Computed values

HSE06 predicts that Cu2ZnSnTe3Se in Cm, #8 has a calculated E_g of 0.40 eV. r2SCAN predicts that Tm6RuZn5 in Cmmm, #65 has a volume per atom of 20.7 Å³ per atom.